Computed values

| Formula | Space group | System | Method | Result |
|---|---|---|---|---|
| LiFeF$_{3}$ | #11 | - | r2SCAN+U | volume 11.2 Å³ per atom |
| K$_{3}$SnSe$_{3}$ | #14 | 119Sn Mössbauer parameters | r2SCAN+rVV10 | isomer shift against CaSnO3 or SnO2 (Sn) 1.66 mm/s; quadrupole splitting (Sn) 0.44 mm/s; field gradient Vzz (Sn) -5.28 ×10²¹ V/m²; field gradient's asymmetry (Sn) 0.17 |
| YbIrSb | #62 | - | DFT-r2SCAN | states at the Fermi level 1.48 per eV per atom |
| Ti$_{3}$CrRu$_{4}$ | #123 | - | DFT-r2SCAN | plasma frequency 3.08 eV; rms Fermi velocity 4.01 ×10⁵ m/s; resistivity times mean free path 24.3 ×10⁻¹⁶ Ω m²; lowest plasma frequency 2.50 eV; highest plasma frequency 3.34 eV; resistivity times mean free path along best axis 20.0 ×10⁻¹⁶ Ω m² |
| CoNi$_{2}$Ir | #10 | - | DFT-r2SCAN | site moments (Co) 1.96 μB; site moments (Ir) 0.52 μB |
| Nb$_{7}$Ru | #139 | - | DFT-r2SCAN | mean Bader charge (Nb) 0.21 e; mean Bader charge (Ru) -1.47 e |
| AlAsSe$_{4}$ | #15 | - | r2SCAN+rVV10 shifted to the HSE06 gap | calculated onset above band gap 0.33 eV; onset of direct absorption at 10 per μm 2.41 eV; direct absorption at 589 nm 2.0 per μm; efficiency of an ideal solar cell 0.5 μm thick by direct absorption 20.8 % |
| Pd2AsO4 | P-1 | - | DFT-r2SCAN | volume 13.1 Å³ per atom |
| RbPbYO$_{3}$ | #11 | - | r2SCAN+rVV10 | mean Bader charge (Rb) 0.82 e; mean Bader charge (Pb) 1.18 e; mean Bader charge (Y) 2.18 e; mean Bader charge (O) -1.39 e |
| MgWB$_{4}$ | #191 | - | DFT-r2SCAN | elastic constant (C11) 630 GPa; elastic constant (C12) 85.2 GPa; elastic constant (C13) 55.9 GPa; elastic constant (C33) 398 GPa; elastic constant (C44) 139 GPa |
| C$_{22}$H$_{34}$N$_{2}$Ni$_{2}$O$_{20}$ | #2 | - | r2SCAN+rVV10 | elastic constant (C11) 26.7 GPa; elastic constant (C12) 26.0 GPa; elastic constant (C13) 17.2 GPa; elastic constant (C22) 102 GPa; elastic constant (C23) 33.5 GPa; elastic constant (C33) 69.0 GPa |
| SrCa$_{2}$Rh$_{3}$O$_{8}$ | #160 | - | DFT-r2SCAN | states at the Fermi level per eV per atom of its element (Sr 4d) 0.013; states at the Fermi level per eV per atom of its element (Ca 3d) 0.007; states at the Fermi level per eV per atom of its element (Rh 4d) 0.23; states at the Fermi level per eV per atom of its element (O 2p) 0.054 |